Calculated properties

Q: What does scalar-relativistic r2SCAN give for a pair of neutral Na and Xe atoms in vacuum (lowest state found, positive when the dipole vector (− to +) points toward Xe)?
A: The μ at 1.2 Å separation is 3.19 D, the μ at 1.3 Å separation is 3.02 D, the μ at 1.4 Å separation is 2.91 D, the μ at 1.5 Å separation is 2.89 D, the μ at 1.6 Å separation is 2.95 D and the μ at 1.8 Å separation is 3.22 D.

Task: estimate the ωB97X-D3(BJ) result for gaseous Ir(cod)I (cod: 1,5-cyclooctadiene).
Answer: electric dipole moment 5.00 D

Q: What does scalar-relativistic r2SCAN give for a pair of neutral S and Bi atoms in vacuum (lowest state found, positive when the dipole vector (− to +) points toward Bi)?
A: The μ at 1.3 Å separation is -0.39 D, the μ at 1.4 Å separation is -0.46 D, the μ at 1.5 Å separation is -0.31 D, the μ at 1.6 Å separation is -0.01 D, the μ at 1.8 Å separation is 0.84 D and the μ at 2 Å separation is 1.77 D.

Q: What does PBE0-D3(BJ) give for gaseous Si(hmds)(OMe)3 (hmds: bis(trimethylsilyl)amido)?
A: The molecular dipole moment is 0.94 D, the HOMO level is -7.12 eV, the calculated E_gap (HOMO-LUMO) is 6.82 eV, the vibrational zero-point energy is 943.3 kJ mol⁻¹, the S°_298 is 720 J/(mol K) and the strongest IR band position (harmonic) is 941 cm⁻¹.

Q: What does PBE0-D3(BJ) give for gaseous Ge(NMe2)3(OiPr)?
A: The molecular dipole moment is 0.95 D, the HOMO level is -5.83 eV, the calculated E_gap (HOMO-LUMO) is 5.59 eV, the vibrational zero-point energy is 907.6 kJ mol⁻¹, the S°_298 is 613 J/(mol K) and the strongest IR band position (harmonic) is 2967 cm⁻¹.

Q: What does ωB97M-V without VV10//ωB97X-D3(BJ) give for gaseous IrCp(CO) (name: carbonyl(cyclopentadienyl)iridium) (remark: a ground state's spin is unsure)?
A: The electric dipole moment is 2.92 D.

Q: What does ωB97X-D3(BJ) give for gaseous Hf(OC6H5)(CH3O)(MeCp)(CH3)?
A: The electric dipole moment is 2.22 D.

Task: estimate the ωB97M-V without VV10//ωB97X-D3(BJ) result for gaseous VCl (name: vanadium monochloride).
Answer: electric dipole moment 4.60 D